DFT results

When Al2CaO16Si6 [P1] is calculated with r²SCAN, the hole effective mass at 9° from the normal to the ab plane is 3.8 m_e and the hole mass 10° off the a-axis is 44 m_e.
We ran r²SCAN on CrPt6Sn [P4/mmm] and found that its imaginary dielectric function ε_2 (interband only) at 3 eV is 16 and its imaginary dielectric function ε_2 (interband only) at 5 eV is 7.0.
When Zr2Pd3Au3 [R32] is calculated with r²SCAN, the wavelength of the dip in R(λ) is 440 nm and the reflectance R(λ_dip) is 44 %.
When Co4Ga4Y3 [I-43m] is calculated with r²SCAN, the Y 4d electron count per atom (filled states) is 2.1, the DOS-weighted average of E − E_F over occupied Y 4d states is -2.31 eV, the Co 3d electron count per atom (filled states) is 7.9, the DOS-weighted average of E − E_F over occupied Co 3d states is -1.93 eV, the Ga 4s electron count per atom (filled states) is 1.2 and the DOS-weighted average of E − E_F over occupied Ga 4s states is -6.74 eV.
We ran r²SCAN on Fe14SiZn [P4/mmm] and found that its mean atoms-in-molecules (AIM) basin volume for Fe is 11.5 Å^3, its mean atoms-in-molecules (AIM) basin volume for Zn is 11.9 Å^3 and its mean atoms-in-molecules (AIM) basin volume for Si is 13.9 Å^3.
When Mg7Pd4Sr3 [C2/m] is calculated with r²SCAN, the unscreened Drude plasma frequency ħω_p is 4.09 eV, the minimum unscreened plasma energy over polarizations is 3.63 eV, the energy of the lowest-lying plasmon is 7.80 eV, the plasmonic quality factor −ε_1/ε_2 at 633 nm is 1.4, the α_s (opaque sample) is 26 % and the luminous transmittance T_lum for a 10 nm thin film is 42 %.
We ran r²SCAN on O2STb2 [P-3m1] and found that its Tb–O nearest-neighbor distance is 2.28 Å and its Tb–S nearest-neighbor distance is 2.89 Å.
When Ir5Mg2Si2Sn [P4/mbm] is calculated with r²SCAN, the Ir–Si nearest-neighbor distance is 2.37 Å, the Mg–Si nearest-neighbor distance is 2.69 Å and the Ir–Sn nearest-neighbor distance is 2.73 Å.
When BaLaNi2Sb2 [P-3m1] is calculated with r2SCAN+rVV10, the real dielectric function ε_1(633 nm) is 0.06 and the absorptive part ε_2 of the complex permittivity for 633 nm light is 10.
When ClGaHg2 [P21/m] is calculated with r2SCAN+rVV10, the calculated bandgap energy is 0.0 eV.
We ran r²SCAN on Cu3MgY3 [Cmcm] and found that its calculated bandgap energy is 0.0 eV.
When V6FeRh [Cmmm] is calculated with r²SCAN, the μ_Fe is 1.87 μB and the μ_Rh is 0.21 μB.
We ran r2SCAN+rVV10 on AsGdTe [Pnma] and found that its absolute value of the spin moment μ_S at the Gd site (SOC included) is 7.02 μB.
We ran r²SCAN on Sr2NiH4 [Pmmn] and found that its magnitude of C_Q(Ni) is 3.61 MHz and its highest NQR transition frequency for Ni is 2.07 MHz.
When Ag2MnSiSe4 [I-42m] is calculated with r2SCAN+rVV10, the electron DOS effective mass is 0.24 m_e, the conduction-band effective DOS at 300 K is 2.9e+18 cm^-3, the energy offset of the next same-spin conduction band is 0.88 eV, the m_h is 1.5 m_e, the m*_DOS,h is 3.8 m_e and the effective density of states in the valence band at 300 K is 1.9e+20 cm^-3.
When O13P3W2 [P-1] is calculated with r2SCAN+U, the Bader partial charge averaged over W sites is 3.08 e, the Bader partial charge averaged over P sites is 3.91 e and the Bader partial charge averaged over O sites is -1.38 e.
When Ba6O18W3Y2 [R-3m] is calculated with r²SCAN, the O 2p electron count per atom (filled states) is 5.0 and the occupied O 2p band center relative to the valence band maximum is -1.96 eV.
We ran r²SCAN on BiLa12Ru6 [Im-3] and found that its La 5d partial density of states at the Fermi level per eV per La atom is 0.87, its La 4f partial density of states at the Fermi level per eV per La atom is 0.091, its Ru 4d partial density of states at the Fermi level per eV per Ru atom is 0.66, its Bi 6s partial density of states at the Fermi level per eV per Bi atom is 0.018 and its Bi 6p partial density of states at the Fermi level per eV per Bi atom is 0.56.
We ran r²SCAN on BaPPd2Sb [I4/mmm] and found that its volume-specific absorption cross-section σ_abs/V of a small sphere in H₂O (400–700 nm) is 21 μm²/μm³ and its volume-specific absorption cross-section σ_abs/V of a small sphere in H₂O (700–1350 nm) is 10 μm²/μm³.
We ran r²SCAN on MgHfZr2N4 [P2/m] and found that its Hf 5d partial density of states at the Fermi level per eV per Hf atom is 0.30, its Zr 4d partial density of states at the Fermi level per eV per Zr atom is 0.51 and its N 2p partial density of states at the Fermi level per eV per N atom is 0.097.
We ran r²SCAN on AlCScY2 [P4/mmm] and found that its modulus of elasticity in shear is 74.1 GPa, its modulus of elasticity in tension is 174 GPa, its Poisson ratio is 0.18, its ρ is 4.02 g cm⁻³, its bulk modulus is 89.8 GPa and its universal elastic anisotropy (A_U) is 0.06.
When Ca2CrVO7 [Cm] is calculated with r2SCAN+U, the total magnetic moment per atom is 0.1 μ_B/atom.
When AgAl5PtSr [Imm2] is calculated with r²SCAN, the volume-specific absorption cross-section σ_abs/V of a small sphere in H₂O (400–700 nm) is 13 μm²/μm³ and the volume-specific absorption cross-section σ_abs/V of a small sphere in H₂O (700–1350 nm) is 5.5 μm²/μm³.
When CdO3V [Pnma] is calculated with HSE, the size of the largest magnetic moment inside any vanadium atomic sphere is 0.72 μB.
We ran r²SCAN on Ag2PO3F [C2/c] and found that its bulk-to-shear modulus ratio is 5.75, its longitudinal wave velocity is 3.52 km s⁻¹, its sound velocity v_T (shear mode) is 1.32 km s⁻¹, its Debye-averaged speed of sound is 1.50 km s⁻¹, its Θ_D is 188 K and its lower limit of lattice thermal conductivity is 0.61 W m⁻¹ K⁻¹.
We ran r²SCAN on BiCaO12P3Ti [R3c] and found that its m_h* (ab plane) is 1.7 m_e and its hole eff. mass (c direction) is 2.6 m_e.
When Fr3CuCl5 [I4/mcm] is calculated with r2SCAN+rVV10, the absolute value of the spin moment μ_S at the Cu site (SOC included) is 0.59 μB and the net spin magnetisation including spin-orbit coupling is 1.00 μB per formula unit.
When Al3Ca8Fe5O20 [P1] is calculated with r2SCAN+U shifted to the HSE06 gap, the direct absorption edge (α = 1 μm⁻¹) is 4.08 eV, the calculated energy difference ΔE (absorption onset minus band gap) is 0.48 eV, the direct absorption edge (α = 10 μm⁻¹) is 4.46 eV, the α_dir(589 nm) is 0.00 per μm and the ideal solar cell efficiency for a 0.5 μm thick absorber with direct absorption only is 0.1 %.
When BiIrZr [F-43m] is calculated with HSE, the calculated minimum direct energy gap is 0.91 eV, the calculated band-gap energy (incl. SOC) is 0.77 eV and the calculated E_g^dir (with SOC) is 0.77 eV.
We ran r2SCAN + SOC on cubic Na3SbSe4 and found that its Δ_SO is 0.22 eV, its valence-band spin-splitting energy is 0.00 meV and its spin-splitting energy ΔE (CB) is 0.00 meV.
We ran r2SCAN+rVV10 shifted to the HSE06 gap on OTeZr [P4/nmm] and found that its n_o(589 nm) is 4.27 and its refractive index at 589 nm for light polarized along c is 3.38.
When CsRh5S8 [C2/m] is calculated with r2SCAN shifted to the HSE06 gap, the n at 589 nm along the indicatrix axis 22° from the crystallographic c axis is 4.16, the refractive index at 589 nm in a direction 37° from the a axis is 4.63 and the n_b(589 nm) is 5.83.